Computed values

formula; case; functional; remark; result
SiO₂/Si(110) stack; "Si atom (bonded to 2 O at 1.61 to 1.63 Å and 2 Si at 2.31 to 2.34 Å; bonded to the added O; 0.6 Å into the Si from the interface) at interstitial O (charge 0; 2.0 Å into the Si from the interface) in a stack"; r2SCAN ΔSCF on HSE06 geometries; "atoms' shifts narrowly missed their lab check; one small model of the interface; the frozen core made Si's shifts 12% too large in test molecules"; Si 2p core-level binding-energy shift ΔE_B from the average peak position inside the pristine silicon 1.46 eV
SiO₂ film on (11̄00)-oriented 4H-SiC; "Si atom (bonded to 4 O at 1.59 to 1.77 Å; 3.9 Å from the defect's centre; 3.0 Å into the amorphous SiO2 from the interface) at an O vacancy (charge +2; 4.6 Å into the amorphous SiO2 from the interface) in a stack"; HSE06 ΔSCF; "atoms' shifts narrowly missed their lab check; one small model of the interface; atoms move off their sites; the frozen core made Si's shifts 12% too large in test molecules; not converged with the cell's size"; ΔBE (Si 2p, same atom, with defect minus without) 1.09 eV
layer of SiO₂ on top of Si₃N₄; "Si atom (bonded to 2 O at 1.65 to 1.66 Å and 2 N at 1.70 to 1.71 Å; 1.6 Å from the defect's centre; 1.3 Å into the amorphous Si3N4 from the interface) at an O vacancy (charge +2; 0.2 Å into the amorphous SiO2 from the interface) in a stack"; HSE06 ΔSCF; "atoms' shifts narrowly missed their lab check; one small model of the interface; the defect has rebonded away from its first site; the frozen core made Si's shifts 12% too large in test molecules; not converged with the cell's size"; ΔE_B(Si 2p) referenced to the average line position inside the a-Si₃N₄ layer without the defect 2.18 eV
Si₃N₄/Si(001) stack; "Si atom (bonded to 1 H at 1.43 Å and 3 N at 1.71 to 1.76 Å; bonded to the added H; 3.6 Å into the amorphous Si3N4 from the interface) at interstitial H (charge -1; 4.6 Å into the amorphous Si3N4 from the interface) in a stack"; HSE06 ΔSCF; "atoms' shifts narrowly missed their lab check; one small model of the interface; the frozen core made Si's shifts 12% too large in test molecules; includes this model's interface dipole"; Si 2p core-level binding-energy shift ΔE_B from the average peak position inside the pristine silicon 1.09 eV
4H-SiC; C-site Be, 4H polytype, charge -2, on the C site with 4 Si at 1.89 Å, atom: Si with 3 C at 1.91 to 1.92 Å and 1 Be at 1.95 Å, 1.9 Å from the defect; r2SCAN ΔSCF; "such values missed their lab check; metastable, as the same atoms form a lower defect; the frozen core may make Si's shifts 10 to 20% too large"; "Si 2p binding energy shift with respect to the corresponding site in the pristine bulk -2.26 eV; Si 2p BE shift referenced to the mean over Si sites in the pristine host -2.24 eV; Si 2p initial-state CLS vs. the equivalent site in defect-free bulk -2.03 eV; ΔE_B(Si 2p) due to final-state effects (vs. the same site in the pristine host) -0.23 eV"